Calculated properties

We ran HSE06 hybrid DFT on scandium on the tantalum site in C14 Laves phase TaCo2 (substitution level 1/12) and found that its D(E) averaged from about 0.4 eV below to about 0.4 eV above E_F is 0.442 states/eV per atom, its electron spin polarization in an energy window around E_F is 21.08 %, its net spin magnetic moment per cell is 49.73 μ_B and its largest single-site spin moment (m_max) is 2.176 μ_B.